Mg2ZnCl6 (C2/m) | DFT-LDA | effective mass of electrons 0.37 m₀
monoclinic In2Ga3BAl2P8 (No. 6) | SCAN | effective mass of electrons 0.34 m₀
cubic SrF2 | GGA-PBEsol | effective mass of electrons 0.51 m₀
Cd2Zn3S3Se2 (R3m) | DFT-LDA | effective mass of electrons 0.11 m₀
rhombohedral ScIn2AlO6 (No. 146) | WC | effective mass of electrons 0.32 m₀
tetragonal KRbLa2Sn4O12 (No. 139) | GGA-PBE | effective mass of electrons 0.19 m₀
tetragonal CdTeMoO6 (No. 113) | r2SCAN+D3(BJ) | effective mass of electrons 1.65 m₀
K2ReICl5 (I4mm) | RPBE (remark: doubtful) | effective mass of electrons 1.63 m₀